Computed values

| crystal | symmetry | system | functional | remark | result | observed |
|---|---|---|---|---|---|---|
| Ga2Sr | P6/mmm | La substituting for Sr (La_Sr), 1 in every 8 substituted | vdW-DF-C09 | doubtful: it includes the strain energy of another functional's geometry | ΔE_sub -0.17 eV | - |
| Ba2NbO6Y(110) surface | Fm-3m | film thickness 12.0 Å | GGA-PBE | - | surface energy 1.15 J/m^2 | - |
| CoFe | P-6m2 | (11-20) surface, 8.6 Å film | r²SCAN | doubtful | density of states within about 0.2 eV of the Fermi energy 2.139 states/eV per atom | - |
| Cu2InLaO4(010) surface | C2/m | film thickness 9.1 Å | LDA | - | ionization potential 4.41 eV | - |
| S2Se2SnZr | Pm | two-dimensional structure, 2L | LDA | - | density of states within about 0.2 eV of the Fermi energy 0.188 states/eV per atom | - |
| GeSeSn4Te4(11-20) surface | R3m | film thickness 4.3 Å | r²SCAN | - | surface energy 0.18 J/m^2 | - |
| 4H-SnSe2 | P63mc | sheet, 2 layers | PBE+D3(BJ) | - | EA 5.28 eV | SnSe2 (P-3m1): electron affinity 5.18 eV (n-type) |
| MoSe4W | P-6m2 | - | PBE+D3(BJ) | - | lattice constant a 3.279 angstrom; c-axis length 12.76 angstrom; crystal density 8.324 g/cm³; mean distance to the closest neighbouring atom 2.532 angstrom; mean separation ⟨d⟩ between selenium and its 3 closest neighbors 2.532 angstrom | - |
| MoSe4Ta | C2/m | two-dimensional structure, 3L | LDA | - | calculated band gap 0.00 eV | - |
| BN | P-6m2 | two-dimensional structure, 4L | GGA-PBEsol | doubtful | ionization potential 6.01 eV | - |
| BiSSbTe2 | R3m | two-dimensional structure, layer number N = 1 | PBE+D3 | doubtful | ionization potential 4.89 eV | - |
| ClV2 | C222 | - | PET-OMAD-S (machine-learned potential) | - | volume per atom 14.2 Å^3/atom | - |
| Al2CS | R-3m | (11-20) surface, 6.4 Å film | PBE+D4 | - | calculated smallest valence-to-conduction band gap at the same k-point 0.654 eV | - |
| InSb | - | thin (110)-oriented layer, ~11 Å thick, outermost Sb replaced by As | LDA | - | EA 4.39 eV | - |
| GeSi2N4 | Pm | O substituting for N (site 4 of 8), 1 in 16 | GGA-PBEsol | - | calculated maximum gap around the Fermi energy 3.078 eV; calculated energy separation between the highest filled and lowest empty states 0.000 eV | - |
| Cd4Te5Zn | Imm2 | - | PET-MAD-S 1.6 (machine-learned potential) | - | heat of formation -0.58 eV/atom | - |